DFT results

r2SCAN+D3(BJ) gives C14H10N4S4 [C2/m] (-3.6% axial strain along [001] at fixed cross-section) a nearest-neighbor distance averaged over all atoms of 1.201 Å, a minimum distance from H to its nearest neighbors of 1.021 Å and a maximum first-shell H–neighbour separation r_max of 1.081 Å. r2SCAN+rVV10 gives Ge2Sn2Se3Te [Amm2] an effective mass of electrons of 0.23 m_0. PET-OMat-S (machine-learned potential) gives ZrIr7 [Fm-3m] (+1% [110] uniaxial strain) a mean atomic volume of 15.2 Å³ per atom. HSE06 predicts that TiWMoCo [Imm2] (+1% axial strain along [010] at fixed cross-section) has a calculated energy band gap of 0.00 eV. r²SCAN predicts that hollandite TiO2 [I4/m] has an effective mass of electrons of 1.63 m_0. In the lab, TiO2 (anatase, I41/amd) shows an electron mass of 1 m_e (smallest effective mass, slightly oxygen-deficient). r2SCAN+rVV10 gives Mg3CdSn2Se6 [P4mm] a calculated energy band gap of 0.00 eV. HSE06 gives Au3AlSbP [P21/m] a calculated energy band gap of 0.00 eV. AM05 predicts that Cs2Ca2PAs [P4mm] has a formation energy of -0.80 eV per atom. LDA predicts that CoIn [Pm-3m] has a mean atomic volume of 14.2 Å³ per atom. r²SCAN gives Nb2Re7 [P-3m1] a theoretical density of 17.83 g cm⁻³, a nearest-neighbor distance averaged over all atoms of 2.674 Å, an a of 4.430 Å, a cell length c of 8.160 Å and an average of the 8 shortest interatomic distances from the Nb site of 2.702 Å. PBEsol gives Zn2SbTi3O8 [R-3m] (+2% biaxial strain in the (10-10) plane, other dimensions held) a density of states N(E) averaged over approximately EF ± 0.4 eV of 0.376 states/eV per atom, an elastic strain energy of 8.438 meV per atom and an average in-plane stress (tensile positive) of 4.914 GPa. OFR2 predicts that CaS2 [Pa-3] has a calculated energy band gap of 2.73 eV. MACE-MPA-0 (machine-learned potential) gives Ga3Al5Sb7As [R3m] a lowest optical phonon frequency at Γ (imaginary shown as negative) of 23.91 1/cm. PBEsol predicts that Zr8NiPtGa2 [P422] has a lowest optical phonon frequency at Γ (imaginary shown as negative) of 80.43 1/cm. r²SCAN gives MgPb4S3Se2 [R3m] a hole effective mass mh* harmonically averaged over directions of 0.945 m_0. PET-MAD-S 1.6 (machine-learned potential) predicts that B3AlN2As2 [Pm] (remark: without LO-TO splitting) has a highest phonon wavenumber at q = 0 (without LO–TO splitting) of 891 1/cm.